Calculated properties

2L HfSe₂ with antiparallel AbC-AcB stacking order, stacking read from the bottom up, capitals denote anions, perpendicular displacement field D/ε0, positive from bottom to top, ions clamped, steps taken as upper minus lower vacuum with the bare field's potential drop subtracted by r2SCAN+rVV10 (remark: not checked against measurements) → potential jump in a 2 V/nm applied perpendicular field 2109.4 mV
3-layer stack of InSe in AbbA CaaC AbbA stacking, stacking read from the bottom up, capitals denote anions, perpendicular displacement field D/ε0, positive from bottom to top, ions clamped, steps taken as upper minus lower vacuum with the bare field's potential drop subtracted by rev-vdW-DF2 (remark: not checked against measurements) → potential jump in a 2 V/nm applied perpendicular field 4481.5 mV
4-layer stack of BN in Ab Bc Ab Bc stacking, stacking read from the bottom up, capitals denote anions, perpendicular displacement field D/ε0, positive from bottom to top, ions clamped, steps taken as upper minus lower vacuum with the bare field's potential drop subtracted by rev-vdW-DF2 (remark: not checked against measurements) → potential jump in a 2 V/nm applied perpendicular field 1808.4 mV
3-layer WS₂ with AbA CaC AbA stacking, stacking read from the bottom up, capitals denote anions, perpendicular displacement field D/ε0, positive from bottom to top, ions clamped, steps taken as upper minus lower vacuum with the bare field's potential drop subtracted by r2SCAN+rVV10 (remark: not checked against measurements) → potential jump in a 2 V/nm applied perpendicular field 3059.1 mV
an antiparallel bilayer of MoSe2 on WSe2 in AbA BaB stacking, sites lettered from the bottom, anions in capitals, strained to a common lattice, in an applied vertical field D/ε0, positive upward, atoms held fixed, steps are vacuum above minus below, without the applied field's own drop by r2SCAN+rVV10 (remark: not checked against measurements) → potential jump in a 2 V/nm applied perpendicular field 2183.8 mV
a 4-layer stack of WSe2 in AbA BcB CaC AbA stacking, sites lettered from the bottom, anions in capitals, in an applied vertical field D/ε0, positive upward, atoms held fixed, steps are vacuum above minus below, without the applied field's own drop by DFT-LDA (remark: not checked against measurements) → potential jump in a 2 V/nm applied perpendicular field 4302.2 mV